Compound & Symmetry & System & Functional & Remark & Result & expt. \\
\hline
NaLiNb$_2$O$_6$ & R3, no. 146 & substitutional Pb on the Li site, 1 out of 4 & GGA-PBE & doubtful: it includes the strain energy of another functional's geometry & substitution energy 3.07 eV & - \\
B2 cesium bromide & - & (110) surface plane, 9.0 Å thick & PBE+D3(BJ) & - & ionization energy 5.11 eV & CsBr (Pm-3m): ionisation energy = 7.29 eV (photoelectric threshold) \\
SrPt2 & Fd-3m & - & WC & - & density of states within about 0.4 eV of the Fermi level 0.568 states/eV per atom & - \\
rock-salt zirconium nitride & - & (001) surface plane, 11.5 Å thick & DFT-LDA & - & theoretical band gap 0.00 eV & bulk ZrN (NaCl type, Fm-3m): band gap = 0 eV (a metal, no gap) \\
Si$_7$C & P$\bar{4}$3m, no. 215 & neutral interstitial C, periodic cell with 32 atoms & GGA-PBE & - & density of states within about 0.4 eV of the Fermi level 0.120 states/eV per atom & - \\
Ru$_2$Si & Pnma, no. 62 & (100) surface plane, 10.5 Å thick & GGA-PBEsol & - & work function 4.51 eV & - \\
ordered In$_{0.5}$Al$_{0.5}$N & R$\bar{3}$m, no. 166 & at a (0001) biaxial strain of -0.5%, indices referred to the ordered structure's axes & GGA-PBEsol & - & lattice constant a 3.060 Å; lattice constant c 15.28 Å & - \\
Ga2Al2P3As & Pm & - & GGA-PBEsol & - & lattice constant a 6.745 Å; lattice constant b 3.895 Å; lattice constant c 12.91 Å; density 3.591 g/cm³; mean distance to the nearest neighbour 2.372 Å; β of the conventional cell 100.0 ° & - \\